Crystal	Symmetry	Case	Method	Remark	Surface energy per unit area [J m-2]
Y2CTe(10-10)	P63/mmc	-	r2SCAN	-	0.76
Na2In2GeSe6(110)	Cc	-	r2SCAN+rVV10	perhaps lowered by a distortion	0.43
Zr15GeO32(1-31)	P1	-	r2SCAN	-	1.31
CsNdZnTe3 (cesium neodymium zinc telluride)	Cmcm	(041) surface plane	r2SCAN	-	0.28
Nb4CoSi (niobium cobalt silicide)	P4/mcc	(112) surface plane, spin-restricted	PBEsol	-	2.70
ZnTaO3 (zinc tantalum oxide)	P-1	(112) surface plane	r2SCAN	-	0.56
intermetallic ScPtCd(0001)	P-62m	-	r2SCAN	-	1.15
La2ZrO5	Pnma	(001) surface	r2SCAN	-	0.96
Ni3B	Pnma	(210) surface, no spin	r2SCAN+rVV10	-	3.18
La3Mg2Ag3In	Amm2	(001) surface	r2SCAN	-	0.89
BeSnAsP	Cc	(010) surface	r2SCAN	-	0.89
ScSi (scandium monosilicide)	Pnma	(211) surface plane	r2SCAN	-	1.42
B2 IrAl(211)	-	-	r2SCAN+rVV10	-	2.67
La3Si2O(101)	Cmmm	-	r2SCAN+rVV10	-	0.82
BaY2O2 (barium yttrium oxide)	I4/mmm	(001) surface plane	r2SCAN+rVV10	-	0.75
byströmite (magnesium antimonate)	-	(101) surface plane	r2SCAN	-	1.60
CaIn5O8 (calcium indium oxide)	F-43m	(111) surface plane	r2SCAN	-	0.80
LaAgSi2 (lanthanum silver silicide)	Cmcm	(061) surface plane	r2SCAN	-	1.02
In4As3P(310)	P-43m	-	r2SCAN+rVV10	-	0.87
Nb3Se3S	P63/m	(11-20) surface	r2SCAN+rVV10	-	1.00
Ba7MgMn4Fe4O24	Cm	(111) surface	r2SCAN	-	0.81
dehydroxylated pyrophyllite (Al2Si4O11)	P-1	(001) surface	r2SCAN+rVV10	-	0.12
intermetallic Y3Ni2Al9(011)	Immm	spin-restricted	r2SCAN	-	1.44
Cd2Ge2As3P	C2	(100) surface	r2SCAN	-	0.69